Computed values

r2SCAN molecular dynamics run on Ge (germanium) [Fd-3m], lattice Ge atom given an initial recoil energy, one simulation of a primary knock-on atom with 4 bonds to germanium, 0 K cell of 144 atoms, launched with 17.2 eV roughly 3° off [100] and 52° from head-on toward a bonded neighbor, launch line passing 1.9 Å from the germanium atom 1.5 Å ahead finished: kinetic energy of the struck atom (at 6.33 fs) = 16.19 eV, kinetic energy of the struck atom (at 8.05 fs) = 15.64 eV, kinetic energy of the struck atom (at 11.58 fs) = 14.32 eV, kinetic energy of the struck atom (at 19.16 fs) = 11.68 eV, kinetic energy of the struck atom (at 27.49 fs) = 10.18 eV, kinetic energy of the struck atom (at 40.62 fs) = 9.61 eV
r²SCAN run on Lu adatom on Al/Lu-terminated C15 Al2Lu(110), ideal surface with the energetically preferred termination (remark: this method missed its lab check on pure metals' adatoms; its lowest form is Lu on Al's site plus Al adatom; uses lower magnetic states in which it wasn't relaxed; a lower electronic state may exist; this ideal face wouldn't be stable in equilibrium) finished: migration barrier (along [-110]) = 1.82 eV, activation energy of diffusion, formation plus migration (along [-110], stoichiometric crystal at 300 °C) = 2.29 eV, migration barrier counted from the lowest metastable state on its path (along [-110]) = 1.50 eV
r2SCAN+rVV10//rev-vdW-DF2 run on surface reaction Ta(CH3CH(CH2)CH3)I4(ads) → TaI4(ads) + CH3CH(CH2)CH3(ads) on Al-terminated Al3Ta(110) (remark: this method puts whole depositions too far uphill) finished: reaction energy (each species adsorbed separately) = -1.09 eV
rev-vdW-DF2 run on C2H5(a) → CH3(a) + CH2(a) at the Si-terminated WSi2(112) surface, tetragonal polymorph finished: C-C distance in the transition state (breaking bond) = 2.08 Å, magnitude of the transition state's imaginary frequency (rigid slab) = 478 cm-1, net Bader charge on the adsorbate in the transition state = -0.72 e, zero-point correction to the forward barrier = -0.09 eV